DFT results

At the r2SCAN+rVV10 level, a loss peak (mostly the O-H stretch of OH bonded to Hf; the lower in wavenumber of 2 such) in the infrared difference spectrum (after less before, reacting groups only, field normal to the surface, 20 cm-1 line width) of the step Hf-O-H* + Ti(OMe)4 → Hf-O-Ti(OMe)3* + MeOH (earlier: HfCl4 binds at O-H and loses Cl as HCl, then H2O replaces the grafted group's Cl with OH, releasing HCl (three times)) on α-cristobalite SiO2(101) with 4.9 single silanols per nm² (1.6 nm² cell) (remark: such values missed their lab check in r2SCAN+rVV10; the product may have lower forms) shows a band position (harmonic approximation) of 3807 cm-1.